DFT results

DFT (LDA) run on BiTl2YS4 (P2/m) (remark: doubtful: it includes the strain energy of another functional's geometry) finished: enthalpy of formation = -1.01 eV per atom
PET-OMAD-S (machine-learned potential) run on Pt3Au5 (R-3m) finished: enthalpy of formation = 0.04 eV per atom
DFT (LDA) run on NbTi2N3 (I4/mmm) finished: enthalpy of formation = -1.93 eV per atom
DFT-r2SCAN run on PtCo2Ni (P4/mmm) finished: enthalpy of formation = -0.12 eV per atom
SOGGA run on ZrGa2 (Cmcm) finished: enthalpy of formation = -0.53 eV per atom
DFT-HSE06 run on SnGaO3 (P-31m) (remark: doubtful: it includes the strain energy of another functional's geometry) finished: enthalpy of formation = -1.61 eV per atom
DFT (LDA) run on PtTi4 (R-3m) (remark: doubtful: it includes the strain energy of another functional's geometry) finished: enthalpy of formation = -0.45 eV per atom
DFT-r2SCAN run on Al4In4SbAs7 (R3m) finished: enthalpy of formation = -0.43 eV per atom